First-principles data

Within HSE06 hybrid DFT, Ca₂GeTeO₇ in Imma is found to have a calculated minimum direct band gap of 4.20 eV, a volumetric mass density of 5.06 g cm⁻³ and an energy relative to the most stable decomposition products of 11 meV/atom. Within r2SCANh, Ti₂PoO₆ in Pbcn is found to have a calculated minimum direct band gap of 3.83 eV, a calculated band gap with SOC of 3.13 eV, a volumetric mass density of 6.56 g cm⁻³ and an energy relative to the most stable decomposition products of 3 meV/atom.